Computed values

| Compound | Space group | System | Functional | Remark | m<sub>e</sub>* [m_e] | expt. |
|---|---|---|---|---|---|---|
| 21R-SiC | - | +1.5% axial strain in the [1-100] direction | PBEsol | - | 0.43 | unstrained SiC (α, P63mc): electron mass 0.6 m_e (averaged effective mass) |
| rhombohedral LiNbS<sub>3</sub> | R3c | under biaxial strain of -3% in the (0001) plane | r2SCAN | - | 0.88 | - |
| orthorhombic Mg<sub>3</sub>Se<sub>2</sub>S | Cmc2<sub>1</sub> | under biaxial strain of +0.5% in the (010) plane | PBEsol | - | 0.21 | - |
| hexagonal Bi<sub>2</sub>InGaO<sub>6</sub> | P-6m2 | under an applied pressure of 6 GPa | LDA | - | 0.37 | - |
| tetragonal Mg<sub>2</sub>TiO<sub>4</sub> | - | under biaxial strain of -1.5% in the (001) plane | r2SCAN | - | 3.17 | - |
| W2MoS6 | - | sheet, +1% biaxial strain in its plane | GFN1-xTB (tight binding) | - | 0.45 | - |
| Cs2NaF3 | P-3m1 | - | PBEsol | - | 0.42 | - |
| HgCd2Zn2S5 | R3m | - | PBEsol | - | 0.09 | - |
| orthorhombic YTaO<sub>4</sub> | Cmmm | - | PBE | doubtful | 0.91 | - |
| monoclinic MgZn<sub>7</sub>O<sub>8</sub> | Pm | uniaxially strained by +1.6% along [010], zero transverse strain | r2SCAN+D3(BJ) | - | 0.21 | - |
| fluorite TiO2 | Fm-3m | - | PW91 | - | 0.77 | TiO2 (anatase, I41/amd): electron mass 1 m_e (smallest effective mass, slightly oxygen-deficient) |
| hexagonal InGaO<sub>3</sub> | P6<sub>3</sub>/mmc | - | PBE | - | 0.18 | - |